Computed values

## GaAs, B at the Ga position next to a Ga-on-As antisite defect, charge +1, spin 1/2, about Cs symmetry, nucleus: Ga with 3 As at 2.44 to 2.47 Å and 1 Ga at 2.57 Å, 2.57 Å from the atom with the most spin, mean of 2 alike
PBEsol on HSE06 geometries results
remark: probably depends on the cell's size; the isotropic part lacks core polarization
isotropic ⁶⁹Ga hyperfine coupling a: 231 MHz
axial ⁶⁹Ga hyperfine coupling b (A∥ = a + 2b): 30.3 MHz

## Ir(acac)3 adsorbed on Ir(211) precovered with 5.5 CO per nm², 1.82 nm² cell, acac: acetylacetonate
rev-vdW-DF2 results
shortest bond from adsorbate C to surface Ir: 2.16 Å
shortest bond from adsorbate O to surface Ir: 2.08 Å
longest C-C bond length within the adsorbate: 1.50 Å
longest Ir-O bond length within the adsorbate: 2.05 Å
longest C-O bond length within the adsorbate: 1.41 Å

## zinc-blende SiGe (F-43m, cubic), Ga at the Si position next to Ga at the Si position, an ordered alloy, charge -1, spin 1/2, about C2v symmetry, nucleus: Si with 4 Ge at 2.39 to 2.41 Å, 4.58 Å from the atom with the most spin, mean of 4 alike
HSE06 results
remark: the cell is far too small for this state; the isotropic part lacks core polarization
principal ²⁹Si hyperfine value (smallest in size): 1.48 MHz
principal ²⁹Si hyperfine value (middle in size): 3.87 MHz
principal ²⁹Si hyperfine value (largest in size): 4.25 MHz

## Ga DB backed by three N atoms near the interface of SiO2 with the polar faces of Al0.25Ga0.75N, 0.6 Å into the Al0.25Ga0.75N from interface 1, the metal face, (0001), of Al0.25Ga0.75N against SiO2, total charge 0, reaction: among the atoms of Ga-H + HF, a step that breaks Ga-H and O-H and forms Al-F, Ga-O, Ga-O and H-H
r2SCAN results
remark: one path at one site in one model; a more direct path may be much lower; may include a change elsewhere in the stack; more than one step, with one saddle converged; only H's modes are counted, with one too many at the saddle; not checked against measurements
zero-point correction to the forward barrier (with hydrogen): -0.114 eV
zero-point correction to the forward barrier (with deuterium): -0.081 eV
zero-point correction to the reverse barrier (with hydrogen): -0.032 eV
zero-point correction to the reverse barrier (with deuterium): -0.023 eV
zero-point correction to the reaction energy (with hydrogen): -0.082 eV
zero-point correction to the reaction energy (with deuterium): -0.058 eV

## Si3H8* → SiH3SiH2SiH2* + H* on F-precovered, Si-terminated tetragonal WSi2(112) (14.5 F/nm²), 1.24 nm² of surface per periodic cell
rev-vdW-DF2 results
remark: this method missed its lab check on clean surfaces' barriers; the layer has a lower arrangement that the search missed; the surface itself rearranges; counts from the reactant's rearranged layer; the top may be too high, as its layer is in a higher form than the reactant's; may include a further rebuilding of the surface
energy of the transition state relative to the gas-phase reactant: 1.27 eV

## non-crystalline Si3N4 with 4.3 F and 4.3 NH terminations per nm², O atom (in O2; bonded to O, and to Si of the surface) of reacted O2 (split into O (on N) and O (on Si)), adsorbed at an areal density of 0.86/nm²
r²SCAN+rVV10 results
remark: one small patch, and a learned potential made the glass; the surface is metastable, as it has a lower form; other products may be lower
bond length O-O: 1.59 Å
bond length O-Si (to the surface): 1.65 Å
height above the adsorbate-free surface's top heavy atom: -0.5 Å

## Ga-Zn-O in the amorphous phase (Ga:Zn at. ratio 1:1), Ga atom (bonded to 4 O; 3.45 Å from the defect) at an O vacancy (charge +2; the missing O was bonded to 1 Ga and 2 Zn; nearest metals Zn at 2.5 Å, Zn at 2.5 Å, Ga at 2.8 Å, Ga at 3.1 Å and Ga at 3.4 Å)
r2SCAN results
remark: such values missed their lab check; a learned potential made the glass; includes a lasting rearrangement of the glass
quadrupole coupling C_Q of ⁷¹Ga: 17.2 MHz
field-gradient asymmetry η: 0.56

## ScAl (Pm-3m), Mg migration by the vacancy mechanism, on Sc's site, paired with a vacancy of Sc
r2SCAN results
Bader charge of Mg (at the transition state): 1.52 e
magnetic moment of Mg (at the transition state): 0 μB
relaxation volume (at the transition state): -2.5 Å³
shortest Mg-Al distance (at the transition state): 2.84 Å
shortest Mg-Sc distance (at the transition state): 3.14 Å

## monoclinic HfO2, In at the Hf position next to Lu at the Hf position, charge -1, spin 1/2, about C1 symmetry, nucleus: O with 2 Hf at 2.01 to 2.13 Å and 1 In at 2.11 Å, 2.85 Å from the atom with the most spin
HSE06 results
remark: this charge is never the stable one
isotropic ¹⁷O hyperfine coupling a: -6.32 MHz
axial ¹⁷O hyperfine coupling b (A∥ = a + 2b): -5.52 MHz
quadrupole coupling eQVzz/h of ¹⁷O: -2.36 MHz
field-gradient asymmetry η: 0.74
net spin on the atom (in its Voronoi cell): 0.030 electrons
net s spin on the atom (in its PAW sphere): 0.001 electrons

## Ru(0001) with hcp-site O at one-quarter-monolayer coverage in a (2×2) arrangement, band of the bend of CH bonded to two C and Pt (mixed with the C-C stretch of CH bonded to two C and Pt; the highest in wavenumber of 7 such; one mode per cell) at the reacting site after the step Pt(MeCp)Me3 → Pt(MeCp)Me2* + Me*, cell covering 1.0 square nanometres
rev-vdW-DF2 results
remark: not checked against measurements; the product may have lower forms
infrared intensity (per cell, field normal to the surface): 0.0 km/mol

## a shorted capacitor of polar (Pca21) HfO2 (001) between W(110) electrodes, 8 cation planes thick, bcc W strained to fit the film, abrupt single-domain model, polarization counted from cubic fluorite, with 1 O removed for each outermost cation at its top interface, at the bottom electrode
PBEsol with a finer k-mesh on r²SCAN+rVV10 geometries results
remark: the same calculation in r2SCAN+rVV10 missed its lab check; includes any change in the interface's bonding
change in the electron barrier on polarization switching (pointing away from the electrode minus toward it): -0.66 eV

## single Ag adatom at a square-microfacet (A-type) step on the Os(0001) surface
transition-state theory on r²SCAN+rVV10 results
remark: this method missed its lab check on barriers
rate per path of descending the step by a hop (25 °C): 4.6e+08 s⁻¹
rate per path of descending the step by a hop (100 °C): 2.3e+09 s⁻¹
rate per path of descending the step by a hop (250 °C): 1.4e+10 s⁻¹
rate per path of descending the step by a hop (400 °C): 3.8e+10 s⁻¹

## In-Ga-O in the amorphous phase (In:Ga at. ratio 3:1), O atom (bonded to 3 In and 1 Ga; 3.14 Å from the defect) at interstitial H (charge -1; as a hydroxyl; nearest metals In at 2.3 Å, In at 2.4 Å, In at 2.7 Å, In at 2.9 Å and In at 2.9 Å)
HSE06 on r²SCAN geometries results
remark: such values missed their lab check; a learned potential made the glass; metals trap two of the electrons, and in HSE06 such forms are almost never as stable as charge +1
quadrupole coupling C_Q of ¹⁷O: 2.93 MHz

## rutile GeO2 (P42/mnm, tetragonal), vanadium at the Ge position, charge 0, spin 1/2, about D2h symmetry, nucleus: O with 2 Ge at 1.87 to 1.90 Å and 1 V at 1.91 Å, 1.91 Å from the atom with the most spin, mean of 4 alike
r²SCAN on HSE06 geometries results
quadrupole coupling eQVzz/h of ¹⁷O: 4.77 MHz
net spin on the atom (in its Voronoi cell): -0.001 electrons

## alpha-quartz SiO2 (P3221), Ge on Si's site next to interstitial Na, net spin 0 μB at charge +1 and 1 μB at charge 0, in a metastable form at charge +1
r2SCAN results
remark: one charge is never the lowest (negative U); one vibration describes it poorly; from an extrapolated curve; such values missed their lab check
Huang Rhys factor (charge 0, from the geometry of charge +1): 99

## adsorbed Ni(CH2CHCH2)2 on NiSi(111) (mixed Ni/Si termination, Cl precoverage 5.2 nm⁻²), 1.16 nm² of surface per periodic cell
optB88-vdW//rev-vdW-DF2 results
remark: the same calculation in rev-vdW-DF2 missed its lab check on clean surfaces; the layer rearranges into a higher form than its reference, and a lower one may exist; the search may have missed a lower arrangement of the layer
adsorption energy (negative if bound): -1.70 eV